Compound  Symmetry  experiment  Method  G-modulus [GPa]  Young's modulus of elasticity [GPa]  Poisson's ratio (μ)  ρ [g/cm^3]  Bulk modulus [GPa]  Elastic anisotropy (universal index)
glaserite tripotassium sodium disulfate  -  density 2.65 g/cm³ (glaserite)  DFT-r2SCAN  23.5  58.4  0.24  2.73  38.2  0.28
ZrPt₂Cu  Pmmn  -  DFT-r2SCAN  70.6  190  0.34  14.4  202  0.39
La₄Au  I4/m  -  DFT-r2SCAN  14.7  37.6  0.28  7.35  28.2  0.97
La₂Ir₄GeSb₃  P4̄m2  -  DFT-r2SCAN  45.8  125  0.36  11.7  146  0.26